{"compound": "monoclinic hafnium oxide", "system": "nearest-neighbor C(O)–Sr(Hf) pair", "method": "DFT (r2SCAN)", "remark": "C_O–Sr_Hf(+4) may not be converged; the host may rearrange around C_O(+6); C_O(+6) may not be converged", "binding energy (positive means attraction) for C(O) (q = +6) + Sr(Hf) (q = -2) -> (C(O)–Sr(Hf)) (q = +4) [eV]": 3.31}